Calculated properties

Q: What does HSE06 on r2SCAN geometries give for a Ga atom (neighbours O at 1.83, 1.89, 1.93, 2.02 and 2.07 Å; nearest metal Ga at 2.90 Å; 5.22 Å from the defect) at an O vacancy (charge +1; the missing O was bonded to 3 Ga; nearest metals Ga at 1.9 Å, Ga at 2.3 Å, Ga at 2.5 Å, Ga at 2.7 Å and Ga at 2.9 Å) in amorphous Ga2O3 (remark: not checked against measurements; a learned potential made the glass; the structure isn't a minimum in HSE06; this method's Ga and In couplings were 30 to 70% too small in two measured radicals; the isotropic part lacks core polarization; this form is never the stable one in HSE06)?
A: The isotropic ⁶⁹Ga hyperfine coupling is 43.0 MHz, the principal ⁶⁹Ga hyperfine value (smallest in size) is 41.9 MHz, the principal ⁶⁹Ga hyperfine value (middle in size) is 42.2 MHz and the principal ⁶⁹Ga hyperfine value (largest in size) is 44.8 MHz.

Q: What does r2SCAN meta-GGA give for a Ga atom (neighbours O at 1.87, 1.87, 1.92, 2.02 and 2.21 Å; nearest metal Zn at 2.91 Å; 2.2 Å from the defect) at interstitial H (charge 0; as H on metal; nearest metals Zn at 1.9 Å, In at 2.2 Å, Ga at 2.2 Å, Ga at 3.1 Å and Ga at 3.3 Å) in amorphous phase of In-Ga-Zn-O with 1:3:2 cation stoichiometry (remark: a learned potential made the glass; the structure isn't a minimum in HSE06; this method's Ga and In couplings were 30 to 70% too small in two measured radicals; the isotropic part lacks core polarization; this form is never the stable one in HSE06)?
A: The isotropic ⁶⁹Ga hyperfine coupling is -115 MHz, the principal ⁶⁹Ga hyperfine value (smallest in size) is -113 MHz, the principal ⁶⁹Ga hyperfine value (middle in size) is -115 MHz and the principal ⁶⁹Ga hyperfine value (largest in size) is -117 MHz.

Q: What does r2SCAN meta-GGA give for a Ga atom (neighbours O at 1.83, 1.86, 1.86 and 1.86 Å; nearest metal In at 2.99 Å; 4.88 Å from the defect) at an O vacancy (charge +1; the missing O was bonded to 2 In and 1 Ga; nearest metals In at 1.8 Å, Ga at 2.0 Å, Zn at 3.0 Å, In at 3.1 Å and Ga at 3.4 Å) in InGaZnO4 (amorphous, low density, 4.75 g/cm³) (remark: not checked against measurements; a learned potential made the glass; this method's Ga and In couplings were 30 to 70% too small in two measured radicals; the isotropic part lacks core polarization; this form is never the stable one in HSE06)?
A: The isotropic ⁶⁹Ga hyperfine coupling is 24.1 MHz, the principal ⁶⁹Ga hyperfine value (smallest in size) is 22.0 MHz, the principal ⁶⁹Ga hyperfine value (middle in size) is 22.4 MHz and the principal ⁶⁹Ga hyperfine value (largest in size) is 27.8 MHz.

Q: What does LAK on r2SCAN geometries give for a Ga atom (neighbours O at 1.87, 1.87, 1.90, 1.92 and 2.17 Å; nearest metal Zn at 3.08 Å; 4.19 Å from the defect) at an O vacancy (charge +1; the missing O was bonded to 3 Ga; nearest metals Ga at 1.7 Å, Ga at 2.7 Å, Ga at 3.2 Å, Zn at 3.3 Å and Zn at 3.4 Å) in amorphous phase of In-Ga-Zn-O with 1:2:1 cation stoichiometry (remark: not checked against measurements; a learned potential made the glass; the isotropic part lacks core polarization; this form is never the stable one in HSE06)?
A: The isotropic ⁶⁹Ga hyperfine coupling is 57.4 MHz, the principal ⁶⁹Ga hyperfine value (smallest in size) is 56.0 MHz, the principal ⁶⁹Ga hyperfine value (middle in size) is 56.8 MHz and the principal ⁶⁹Ga hyperfine value (largest in size) is 59.2 MHz.

Task: estimate the LAK on r2SCAN geometries result for a Ga atom (neighbours O at 1.83, 1.85 and 1.89 Å; H at 2.00 Å; nearest metal Ga at 3.06 Å; 1.64 Å from the defect) at an O vacancy holding one H (charge 0; as H on metal; the missing O was bonded to 3 Ga; nearest metals Ga at 1.6 Å, Ga at 2.1 Å, Ga at 2.1 Å, Zn at 3.4 Å and Ga at 3.5 Å) in amorphous Ga-Zn oxide (Ga:Zn = 2:1) (remark: not checked against measurements; a learned potential made the glass; the isotropic part lacks core polarization; this form is never the stable one in HSE06).
Answer: isotropic ⁶⁹Ga hyperfine coupling 1062 MHz, principal ⁶⁹Ga hyperfine value (smallest in size) 1016 MHz, principal ⁶⁹Ga hyperfine value (middle in size) 1019 MHz and principal ⁶⁹Ga hyperfine value (largest in size) 1150 MHz

Task: estimate the LAK on r2SCAN geometries result for a Ga atom (neighbours O at 1.81, 1.84 and 1.85 Å; nearest metal Ga at 3.03 Å; 1.92 Å from the defect) at an O vacancy (charge +1; the missing O was bonded to 2 Ga and 1 Zn; nearest metals Ga at 1.9 Å, Ga at 1.9 Å, Ga at 3.5 Å, Ga at 3.6 Å and Zn at 3.6 Å) in a-Ga-Zn-O (cation ratio Ga:Zn = 1:1) (remark: not checked against measurements; a learned potential made the glass; the structure isn't a minimum in HSE06; the isotropic part lacks core polarization; this form is never the stable one in HSE06).
Answer: isotropic ⁶⁹Ga hyperfine coupling 553 MHz, principal ⁶⁹Ga hyperfine value (smallest in size) 511 MHz, principal ⁶⁹Ga hyperfine value (middle in size) 515 MHz and principal ⁶⁹Ga hyperfine value (largest in size) 633 MHz

Task: estimate the LAK on r2SCAN geometries result for a Ga atom (neighbours O at 1.77, 1.84 and 1.93 Å; nearest metal Ga at 2.82 Å; 1.97 Å from the defect) with the most spin in its sphere at an O vacancy (charge +1; the missing O was bonded to 1 In and 2 Ga; nearest metals Ga at 1.5 Å, Ga at 2.0 Å, In at 2.5 Å, Ga at 3.3 Å and Ga at 3.6 Å) in a-In-Ga-O (cation ratio In:Ga = 1:5) (remark: not checked against measurements; a learned potential made the glass; the isotropic part lacks core polarization; this form is never the stable one in HSE06).
Answer: isotropic ⁶⁹Ga hyperfine coupling 1233 MHz, principal ⁶⁹Ga hyperfine value (smallest in size) 1167 MHz, principal ⁶⁹Ga hyperfine value (middle in size) 1168 MHz and principal ⁶⁹Ga hyperfine value (largest in size) 1364 MHz

Task: estimate the LAK on r2SCAN geometries result for a Ga atom (neighbours O at 1.83, 1.84, 1.88 and 1.92 Å; nearest metal Ga at 3.10 Å; 4.45 Å from the defect) at an O vacancy holding one H (charge 0; as H on metal; the missing O was bonded to 2 Ga and 1 Zn; nearest metals Ga at 1.8 Å, Ga at 2.0 Å, Zn at 2.1 Å, Ga at 2.9 Å and Ga at 3.6 Å) in amorphous phase of In-Ga-Zn-O with 1:4:1 cation stoichiometry (remark: not checked against measurements; a learned potential made the glass; it may ionize in a larger cell; the isotropic part lacks core polarization; this form is never the stable one in HSE06).
Answer: isotropic ⁶⁹Ga hyperfine coupling 179 MHz, principal ⁶⁹Ga hyperfine value (smallest in size) 174 MHz, principal ⁶⁹Ga hyperfine value (middle in size) 174 MHz and principal ⁶⁹Ga hyperfine value (largest in size) 188 MHz